AgHf2N3 in #164, lattice parameters set to NaHf2N3 values by DD-PBE0 -> calculated electronic band gap 2.54 eV
RbZnCoH6 in #149 by TASK -> calculated electronic band gap 2.64 eV
NiAlSn in #216, lattice parameters set to NiAlGe values by DFT-r2SCAN -> density of states N(E) averaged over approximately EF ± 0.2 eV 0.283 states/eV per atom, ⟨vF⟩ 10.67 10⁵ m/s, maximum local spin moment 0.001 μ_B, Voigt-Reuss-Hill Poisson ratio ν_VRH 0.366, polycrystalline longitudinal elastic wave velocity vl 6.452 km/s, shear sound speed (polycrystalline) 2.968 km/s
Nb2VSe4Te2 in #156 by DFT-HSE06 -> density of states N(E) averaged over approximately EF ± 0.2 eV 0.146 states/eV per atom, spin polarization P close to the Fermi level -72.57 %, maximum local spin moment 1.458 μ_B
Hf2GaAl3 in R-3m by DFT-PBEsol -> ΔEf -0.46 eV per atom
K2In2S3Te in #5, under biaxial strain of +2% in the (010) plane by HSEsol -> calculated electronic band gap 2.64 eV
Pt4GeTe5 in #166, under biaxial strain of +1.2% in the (11-20) plane by DFT-r2SCAN -> unit cell dimension c 48.78 Å, mass per unit volume 11.11 g cm⁻³, mean distance to the closest neighbouring atom 2.777 Å, shortest bond length from Te to its first coordination sphere 2.741 Å, maximum distance from Te to its first-shell neighbors 2.960 Å, lattice strain perpendicular to the (11-20) planes -1.107 %
Co3Cu4 in #160 by DFT-PBEsol -> calculated electronic band gap 0.00 eV
PbH3F in Pnma by rMS-RPBEl -> average electron effective mass 0.60 mₑ
Cu6MgGe in #65, ordered Cmmm structure by DFT (LDA) -> density of states N(E) averaged over approximately EF ± 0.4 eV 0.255 states/eV per atom
Rh5RuAl6 in #65 by SevenNet-l3i5 (machine-learned potential) -> bulk modulus B 201 GPa
ZnGeO3 in #155 by DFT-PBEsol -> ΔEf -1.59 eV per atom